DFT results

r2SCAN predicts that an Ir dopant on a Zr site in t-ZrO$_{2}$ (remark: this charge state isn't settled) has a r$_{min}$(Ir–O), charge state q = +7 of 1.82 angstrom and an off-center displacement of Ir (charge state +7) of 0.05 angstrom.

r2SCAN gives an Ir dopant on a Si site in zircon-type ZrSiO$_{4}$ a r$_{min}$(Ir–O), charge state q = 0 of 1.86 angstrom, an off-center displacement of Ir (charge state 0) of 0.02 angstrom, a r$_{min}$(Ir–O), charge state q = -2 of 1.96 angstrom, an off-center displacement of Ir (charge state -2) of 0.86 angstrom, a r$_{min}$(Ir–O), charge state q = -4 of 1.98 angstrom and an off-center displacement of Ir (charge state -4) of 0.85 angstrom.